DFT results

- MgCd4Se5 (space group R3m), (11-20) surface, 4.4 Å film: r²SCAN+D3(BJ) (remark: doubtful: it includes the strain energy of another functional's geometry) surface energy σ 0.43 J/m²
- La3SiI5 (space group P-1), (100) surface, 7.8 Å film: GGA-PBEsol surface energy σ 0.27 J/m²
- N2 Ta1 W1 (space group No. 156), (11-20) slab, thickness t = 7.6 Å: MACE-MPA-0 (machine-learned potential) surface energy σ 1.03 J/m²
- alpha-quartz SiO2, (0001) slab, thickness t = 14.7 Å: PET-MAD-S 1.6 (machine-learned potential) surface energy σ 2.53 J/m² [observed: SiO2 (quartz, P3121): mean surface energy 0.78 J/m² (powder)]
- HT-clinoenstatite MgSiO3, (001) slab, thickness t = 9.8 Å: r²SCAN+rVV10 (remark: doubtful: it includes the strain energy of another functional's geometry) surface energy σ 1.41 J/m²
- W2Mo5 (space group C2/m), (001) surface, 5.2 Å film: GGA-PBEsol surface energy σ 3.72 J/m²
- C2 Si1 Zr1 (space group No. 26), (010) slab, thickness t = 12.5 Å: GGA-PBE surface energy σ 1.84 J/m²
- IrPdGe (space group P4/nmm), (100) surface, 7.7 Å film: SevenNet-l3i5 (machine-learned potential) surface energy σ 1.24 J/m²
- Co1 Ir1 Si2 (space group No. 4), (001) slab, thickness t = 9.3 Å: GGA-PBE surface energy σ 1.49 J/m²
- Al6As5P (space group Cm), (010) surface, 12.1 Å film: PET-OMat-S (machine-learned potential) surface energy σ 0.71 J/m²
- Hf2ZrCN2 (space group Imm2), (010) surface, 6.9 Å film: WC (remark: doubtful: it includes the strain energy of another functional's geometry) surface energy σ 1.85 J/m²
- FeB-type ZrSi, (001) slab, thickness t = 7.9 Å: r²SCAN surface energy σ 2.39 J/m²